BaO6Br2 (C2/c, no. 15), (110) facet, thickness t = 12.3 Å / optPBE-vdW / electron affinity 2.57 eV
Cu2SiO3 (Cmc21, no. 36), (110) facet, thickness t = 4.7 Å / PBEsol / electron affinity 4.85 eV
LiRhS2 (P-3m1), (10-10) surface, 12.4 Å film / TASK / electron affinity 4.77 eV
pyrite-type iron ditelluride (Pa-3, no. 205), (001) facet, thickness t = 15.4 Å / LDA / electron affinity 4.78 eV
CuPt-ordered GaP0.5As0.5, (11-20) facet, thickness t = 3.9 Å / PBEsol / electron affinity 3.76 eV
zircon-type scandium vanadate (I41/amd, no. 141), (110) facet, thickness t = 4.8 Å / BLYP / electron affinity 4.54 eV
ordered PtS0.5SeTe0.5 (P21, no. 4), two-dimensional crystal, 1 ML / rVV10 (remark: doubtful) / electron affinity 4.32 eV
LaAuS2 (Pmma, no. 51), (001) facet, thickness t = 11.5 Å / HISS / electron affinity 3.40 eV
NiGaO3, slab model of the (001) surface, film thickness ca. 9 Å, {0001} surface in the underlying hexagonal setting / PBEsol / electron affinity 5.13 eV
AuAlS2 (P2/c, no. 13), (010) facet, thickness t = 3.5 Å / r2SCAN+rVV10 / electron affinity 3.40 eV
BiSb3Te6, slab model of the (010) surface, ~8 Å thick, indexed on the ordered crystal's axes / HISS / electron affinity 4.20 eV
CuP2BiSe6 (R-3, no. 148), two-dimensional crystal, 2-layer slab / r2SCAN+D3(BJ) / electron affinity 4.02 eV
ordered Ga0.4Al0.6P (C2, no. 5), (100) facet, thickness t = 12.9 Å / r2SCAN / electron affinity 4.56 eV
ordered Mg0.2Cd0.4Zn0.4S (Cm, no. 8), (010) facet, thickness t = 7.9 Å / r2SCAN / electron affinity 3.66 eV
ordered FrBr0.8I0.2 (Immm, no. 71), (100) facet, thickness t = 5.2 Å / HSE06 / electron affinity 1.45 eV
GdBiO4 (P21/c, no. 14), (001) facet, thickness t = 3.9 Å / HSE06 / electron affinity 5.71 eV
HgAlSCl (P3m1, no. 156), (11-20) facet, thickness t = 9.1 Å / r2SCAN+D3(BJ)-ATM / electron affinity 3.44 eV
ordered Ga0.6Al0.4P0.6Sb0.4 (R3m, no. 160), (11-20) facet, thickness t = 6.1 Å / HISS+SOC (remark: doubtful: this k-mesh is coarse for a metal) / electron affinity 4.71 eV
MgGeN2 (I-42d), (110) surface, 10.0 Å film / revTPSS / electron affinity 3.32 eV
SrScAgSSe2 (Cmcm, no. 63), (110) facet, thickness t = 7.7 Å / r2SCAN / electron affinity 3.12 eV
KRhF6, slab model of the (11-20) surface, approx. thickness 8 Å, Br instead of the outermost F / PBEsol / electron affinity 5.56 eV
NiRhF6 (P312, no. 149), (11-20) facet, thickness t = 9.5 Å / HSE06 (remark: doubtful) / electron affinity 8.48 eV
tin(II) sulfide (P4/nmm, no. 129), (001) facet, thickness t = 11.5 Å / HISS+SOC / electron affinity 3.29 eV; vs experimental value: SnS (Pnma): electron affinity = 3.65 eV (single crystal, 300 K, XPS and IPES)
Ca2CdO3, (001) film, about 10 Å thick ({110} on the underlying cubic axes), with Sr for the outermost Ca / HSEsol / electron affinity 1.09 eV
BeAg2I4 (I-42m), (101) surface, 16.7 Å film / LDA / electron affinity 3.83 eV
K2TlBr3 (Immm, no. 71), (010) facet, thickness t = 9.8 Å / SCAN+rVV10 / electron affinity 1.85 eV
PbBiO2Cl (Cmcm), (110) surface, 10.2 Å film / LAK / electron affinity 2.63 eV
SnGeBi2Se5 (Cm, no. 8), (010) facet, thickness t = 8.7 Å / rSCAN / electron affinity 4.40 eV
Mg2SeI2 (R-3m, no. 166), two-dimensional crystal, 1 ML / rev-vdW-DF2 / electron affinity 3.71 eV
lanthanum triiodide (Cmcm, no. 63), two-dimensional crystal, 1 ML / r2SCAN+D4 / electron affinity 3.76 eV
TiSn4S5Se5, neutral Se vacancy (site 1 of 5) in a sheet, 30-atom cell / r2SCAN+D3(BJ)-ATM / electron affinity 5.24 eV
yttrium niobate (P2/c, no. 13), (010) facet, thickness t = 5.4 Å / r2SCAN / electron affinity 2.86 eV